DFT results

compound & system & functional & remark & result \\
\hline
O-deficient monoclinic Hf0.25Zr0.75O2 (P21/c) with 6.25% of O sites vacant and uncompensated & zero external stress, random alloy modelled by one Zr24Hf8O60 SQS & r²SCAN & not checked against measurements & average low-frequency dielectric constant at constant strain 20.2; average high-frequency dielectric constant ε_∞ 5.92; smallest principal component of the clamped static dielectric tensor 16.4; intermediate principal clamped static permittivity ε^S 21.1; highest principal static k value at fixed strain 23.1 \\
perovskite-type SrTiO3 in which hafnium replaces 2 of the titanium atoms in 8 formula units & one quasi-random cell, stress-free, space group Cc, pseudocubic axes a ≤ b ≤ c, single domain at 0 K and fixed strain & r2SCAN+rVV10 with PBEsol's Born charges and ε∞ & this method missed its lab check; a very soft mode makes the permittivity uncertain along one axis; functionals give different space groups; the cell is polar, so this may be a frozen ferroelectric's response; omits the quantum motion that keeps real SrTiO3 non-polar & mean zero-frequency dielectric permittivity ε(0) 237; static relative permittivity along the a axis 330; static dielectric constant along b 330; c-axis static dielectric constant 51.7 \\
TiO2 in the rutile structure & monodomain P42/mnm phase under (001) epitaxial strain of -0.5%, referred to ideal rutile axes a ≤ b, fixed-strain response at 0 K & GGA-PBEsol & the same calculation in r2SCAN+rVV10 missed its lab check; functionals disagree over twofold along one direction; its symmetry isn't settled; undoped rutile TiO2 comes out much too soft & mean zero-frequency dielectric permittivity ε(0) 550; out-of-plane static dielectric constant 960; static relative permittivity along the a axis 341; static dielectric constant along b 341; c-axis static dielectric constant 960 \\
Mg-substituted m-phase ZrO2 (P21/c) with a Mg cation fraction of 6.25% and a compensating O-vacancy fraction of 3.12% & ε_xx = ε_yy = -2% referred to the polar phase's (001) plane, this phase's own lowest-energy orientation, one SQS realization, Zr30Mg2O62 & GGA-PBEsol & not checked against measurements & average low-frequency dielectric constant at constant strain 18.7; static relative permittivity perpendicular to the film plane, strain held fixed, long axis along the normal and twofold axis lying in the plane 16.5; average high-frequency dielectric constant ε_∞ 5.15; smallest principal component of the clamped static dielectric tensor 16.4; intermediate principal clamped static permittivity ε^S 19.6; highest principal static k value at fixed strain 20.1 \\